First-principles data

Ba2Zn(BO3)2 (R-3m) by DFT (r2SCAN) => energy of formation -2.72 eV per atom
PbZrMo2S6 (P63/m) by DFT (r2SCAN) => energy of formation -1.10 eV per atom
ThCdAsN (R-3m) by HSE06+D3 => energy of formation -1.18 eV per atom
Dy6Ni16Si7 (Fm-3m) by DFT (r2SCAN) => energy of formation -0.50 eV per atom
NaH (P63/mmc) by DFT (r2SCAN) => energy of formation -0.27 eV per atom [expt.: NaH (rock-salt, Fm-3m): formation enthalpy = -56.3 kJ/mol, or -0.292 eV/atom (298 K)]
Cs2Ni3RhAs4 (P-4m2) by DFT-PBE => energy of formation -0.42 eV per atom
KAs4O6I (P6/mmm) by optB86b-vdW => energy of formation -1.37 eV per atom
TiNF (R-3m) by r2SCAN+D4 => energy of formation -2.43 eV per atom
Bi2Ge3O9 (P63/m) by DFT (r2SCAN) => energy of formation -1.65 eV per atom
ErZrOs2 (P4/mmm) by DFT (r2SCAN) => energy of formation -0.44 eV per atom
cubic perovskite LiBaF3 by r2SCAN+rVV10 => energy of formation -3.85 eV per atom
Ba3IrC (Cmcm) by r2SCAN+rVV10 => energy of formation -0.15 eV per atom
Y2NiIn (Amm2) by DFT (r2SCAN) => energy of formation -0.37 eV per atom
K2Cu9S6 (Pmm2) by DFT (r2SCAN) => energy of formation -0.44 eV per atom
YRhO3 (R-3c) by DFT (r2SCAN) => energy of formation -2.35 eV per atom
CsPt2Au (R-3m) by DFT (r2SCAN) => energy of formation -0.22 eV per atom